Simulation summary

r2SCAN with spin–orbit coupling run on VFeZn2 (space group I4/mmm) finished: iron orbital moment m_orb for S ∥ c = 0.047 μB, mL(Fe) with spins along the a direction = 0.043 μB
HSE06 with spin–orbit coupling run on Pd2Sb (space group Cmc21) finished: undoped Seebeck coefficient at room temperature in the density-of-states scattering model = -4 μV K⁻¹, undoped Seebeck coefficient at 600 K in the density-of-states scattering model = -9 μV K⁻¹
DFT (r2SCAN) run on tetragonal intermetallic BaMgIrGa2 (space group P4/mmm, #123), 193Ir Mössbauer resonance finished: quadrupole splitting ΔEQ of Ir = 0.92 mm/s, Ir-site Vzz = 5.97 ×10²¹ V/m², EFG asymmetry parameter η at the Ir site = 0.00
DFT (r2SCAN) run on tetragonal intermetallic TaAgAu2 (space group P4/mmm, #123), 197Au Mössbauer resonance finished: quadrupole splitting ΔEQ of Au = -0.53 mm/s, Au-site Vzz = -5.04 ×10²¹ V/m², EFG asymmetry parameter η at the Au site = 0.00
r2SCAN with spin–orbit coupling run on tetragonal intermetallic Mg2CrRh9 (space group P4/mmm, #123) finished: chromium orbital moment m_orb for S ∥ c = 0.021 μB, mL(Cr) with spins along the a direction = 0.015 μB
r2SCAN with HSE06 band edges run on orthorhombic Y2TiO5 (space group Pnma), interstitial O (remark: further charges may be stable) finished: E(+/0) - E_VBM = 0.23 eV
DFT (r2SCAN) run on tetragonal intermetallic Sr2PtZn3Al4 (space group P-4m2, #115) finished: elastic modulus c44 = 23.4 GPa
HSE06 with spin–orbit coupling run on orthorhombic In2GeS4 (space group Pnma, #62) finished: ratio of electrical conductivity to relaxation time at 600 K without doping = 1.3e-05 ×10¹⁸ per Ω m s
r2SCAN+rVV10 run on rhombohedral lutetium tantalum chloride LuTa6Cl18 (space group R-3, #148) finished: atomic volume = 24.5 A^3/atom
DFT (r2SCAN) run on La2Au5Al8Si2 (space group Cmmm) finished: EFG asymmetry parameter η at the La site = 0.02
DFT (r2SCAN) run on a-Al0.8Hf0.2O1.6 deposited on 1L-WSe2 (remark: a learned potential made the glass; this method failed its lab check) finished: dielectric film density = 4.668 g/cm^3, high-frequency dielectric constant of the insulator = 3.088
r2SCAN with spin–orbit coupling run on Cu2MnGe (space group P4/mmm) finished: manganese orbital moment m_orb for S ∥ c = 0.009 μB, mL(Mn) with spins along the a direction = 0.007 μB
DFT (r2SCAN) run on CeCuSn (space group P63/mmc) finished: imaginary part of the interband dielectric function at 3 eV = 9.6, imaginary part of the interband dielectric function at 5 eV = 10
DFT (r2SCAN) run on rhombohedral europium platinum boride Eu3Pt7B2 (space group R-3m, #166) finished: spectral width of the indefinite-permittivity range = 0.00 eV
r2SCAN with spin–orbit coupling run on tetragonal intermetallic TaNiRhGa (space group I-4m2, #119) finished: mL(Rh) with spins along the a direction = 0.012 μB, mL(Ga) with spins along the a direction = -0.003 μB
DFT (r2SCAN) run on monoclinic intermetallic BaPt2Sn2 (space group C2/m, #12) finished: Pt-site Vzz = -21.5 ×10²¹ V/m², EFG asymmetry parameter η at the Pt site = 0.58
r2SCAN+U run on SmNiO3 (space group Pnma) finished: absolute difference between majority- and minority-spin VBM energies = 0.85 eV, conduction band edge splitting ΔEc between spin channels = 1.48 eV
HSE06 with spin–orbit coupling run on pyrite FeS2 (space group Pa-3, #205), positive charge carriers (holes) finished: Seebeck coefficient at room temperature and a carrier concentration of 1e+18 cm⁻³ = 783 μV K⁻¹, Seebeck coefficient at room temperature and a carrier concentration of 1e+19 cm⁻³ = 585 μV K⁻¹, Seebeck coefficient at room temperature and a carrier concentration of 1e+20 cm⁻³ = 392 μV K⁻¹, Seebeck coefficient at room temperature and a carrier concentration of 1e+21 cm⁻³ = 227 μV K⁻¹
DFT (r2SCAN) run on monoclinic strontium platinum gold nitride Sr8PtAu2N (space group P2/m, #10) finished: Au-site Vzz = -1.73 ×10²¹ V/m², EFG asymmetry parameter η at the Au site = 0.18, modulus of the gold nuclear quadrupole coupling e²Qq/h = 22.9 MHz, Au NQR frequency ν_NQR (highest line) = 11.5 MHz
DFT (r2SCAN) run on orthorhombic calcium iridium antimonide CaIrSb (space group Pnma, #62) finished: modulus of the iridium nuclear quadrupole coupling e²Qq/h = 368 MHz, Ir NQR frequency ν_NQR (highest line) = 185 MHz
DFT (r2SCAN) run on Nb2WMn (space group P4/mmm) finished: elastic modulus c12 = 79.9 GPa, elastic modulus c66 = 69.3 GPa
r2SCAN with HSE06 band edges run on orthorhombic Li4GeO4 (space group Cmcm, #63), Sb_Ge defect, in the growth regime where the defect forms most readily finished: formation energy for EF in the middle of the band gap = 0.97 eV
DFT (r2SCAN) run on Mg2Ir2Zn3 (space group C2/m) finished: Ir-site Vzz = -4.66 ×10²¹ V/m², EFG asymmetry parameter η at the Ir site = 0.88
r2SCAN+rVV10 run on rhombohedral rubidium potassium mercury arsenide Rb2K2HgAs2 (space group R-3m, #166) finished: Hg-site Vzz = -69.5 ×10²¹ V/m², EFG asymmetry parameter η at the Hg site = 0.00, modulus of the mercury nuclear quadrupole coupling e²Qq/h = 651 MHz, Hg NQR frequency ν_NQR (highest line) = 325 MHz
HSE06 with spin–orbit coupling run on monoclinic zinc nickel oxide Zn2Ni3O8 (space group C2/m, #12), positive charge carriers (holes) finished: maximum S²σ/τ at room temperature = 16 ×10¹⁰ W/(m K² s), maximum S²σ/τ at 600 K = 26 ×10¹⁰ W/(m K² s), maximum S²σ/τ at 900 K = 27 ×10¹⁰ W/(m K² s)
r2SCAN+U run on Cs3Eu4Cl12 (space group Im-3) finished: TC = 3.1 K, MFA critical temperature Tc = 4.0 K, θCW = 4.0 K, spin wave stiffness parameter Dsw = 2.1 meV Å², exchange stiffness A = 0.03 pJ/m
DFT (r2SCAN) run on monoclinic manganese arsenide Mn4As3 (space group C2/m, #12) finished: net spin moment = 0.00 μB per atom
DFT (r2SCAN) run on tetragonal calcium tantalum oxide CaTa2O6 (space group P4_2/mnm, #136), calculated at 300 K finished: phonon thermal conductivity along the a axis = 4.2 W m-1 K-1, lattice contribution to the b-axis thermal conductivity = 4.2 W m-1 K-1
r2SCAN+U shifted to the HSE06 gap run on monoclinic PbMoP2O8 (space group C2/c, #15) finished: direct-transition absorption coefficient α(589 nm) = 12 per μm
DFT (r2SCAN) run on GaPO3S (space group P1), at 300 K finished: phonon thermal conductivity along the a axis = 7.6 W m-1 K-1, lattice contribution to the b-axis thermal conductivity = 8.8 W m-1 K-1, κL along c = 10 W m-1 K-1
DFT (r2SCAN) run on orthorhombic intermetallic Cu6AuGa2 (space group Immm, #71) finished: Au-site Vzz = 20.0 ×10²¹ V/m², EFG asymmetry parameter η at the Au site = 0.21, modulus of the gold nuclear quadrupole coupling e²Qq/h = 264 MHz, Au NQR frequency ν_NQR (highest line) = 133 MHz
HSE06 with spin–orbit coupling run on rhombohedral calcium palladium oxide Ca2Pd3O8 (space group R-3m, #166), positive charge carriers (holes) (remark: The holes are so heavy that they may hop rather than move in bands, which the calculation assumes) finished: Seebeck coefficient at 600 K and a carrier concentration of 1e+18 cm⁻³ = 854 μV K⁻¹, Seebeck coefficient at 600 K and a carrier concentration of 1e+19 cm⁻³ = 656 μV K⁻¹, Seebeck coefficient at 600 K and a carrier concentration of 1e+20 cm⁻³ = 458 μV K⁻¹, Seebeck coefficient at 600 K and a carrier concentration of 1e+21 cm⁻³ = 259 μV K⁻¹